DFT results

Al1 N1 (P6_3mc), primary Al recoil, wurtzite lattice, 4 N nearest neighbours, simulation cell of 192 atoms at 0 K, initial velocity at roughly 3° to [000-1] and 69° to the direction towards a bonded neighbour, along a line passing 0.2 Å from the N atom 3.1 Å in front, a single 106 eV recoil event / r2SCAN molecular dynamics / kinetic energy of the struck atom (at 35.78 fs): 2.15 eV / kinetic energy of the struck atom (at 53.38 fs): 1.87 eV / kinetic energy of the struck atom (at 80.78 fs): 2.65 eV / kinetic energy of the struck atom (at 120.06 fs): 1.54 eV / kinetic energy of the struck atom (at 179.75 fs): 0.18 eV / kinetic energy of the struck atom (at 269.83 fs): 0.29 eV